Computed values

| Formula | Symmetry | Theory | Volume [Å³ per atom] |
|---|---|---|---|
| ordered Na₀.₅Li₀.₅BeAs | P3̄m1 | DFT-PBEsol | 16.6 |
| CsAuZnTeSe | C2/m | DFT-PBEsol | 31.0 |